Computed values

With DFT-r2SCAN, we obtain for a (101) slab of orthorhombic Nb2Ru3Ta (Pmma) a work function of 4.00 eV.
Calculations on a (100) slab of orthorhombic La5Pb4 (Pnma) with DFT-r2SCAN yield a work function of 2.77 eV.
With DFT-r2SCAN, we obtain for a (101) slab of orthorhombic Pt3Si a work function of 5.39 eV.
With DFT-r2SCAN, we obtain for a (001) slab of tetragonal NdSbZr (I4/mmm) a work function of 2.34 eV.